Computed values

formula; system; functional; remark; vertical IP [eV]; AIE [eV]; EA (vertical) [eV]; adiabatic electron affinity [eV]
gaseous ReF; name: rhenium monofluoride; PBE0-D3(BJ)//ωB97X-D3(BJ); "not checked against measurements; includes a large, rough spin-orbit shift; a ground state's spin is unsure"; 8.09; 8.06; 0.99; 1.19